monolayer NbOCl₂ in the NbOI₂ structure, at +2% strain along the metal-oxygen chain axis with the other axis held, relaxed from a polar start by r2SCAN (remark: not checked against measurements) -> lattice constant along the metal-oxygen chain axis 3.958 Å, lattice constant along the halogen-bridged axis 6.712 Å, height difference h between the uppermost and lowermost atomic planes 3.89 Å, metal dimerization (long minus short metal-metal distance across the halogen bridges) 0.835 Å, 2D polarization (in-plane) 209 pC/m, effective charge per metal atom averaged over the polar displacement 9.0 e
an NbOI2-type monolayer of NbOBr2, at +4% strain along the halogen-bridged axis with the other axis held, relaxed from a polar start by LDA (remark: not checked against measurements; it has no polar well) -> lattice constant along the metal-oxygen chain axis 3.814 Å, lattice constant along the halogen-bridged axis 7.179 Å, height difference h between the uppermost and lowermost atomic planes 4.09 Å, metal dimerization (long minus short metal-metal distance across the halogen bridges) 1.045 Å, 2D stress along the metal-oxygen chain axis (positive if tensile) 0.04 N/m, 2D stress along the halogen-bridged axis (positive if tensile) 2.51 N/m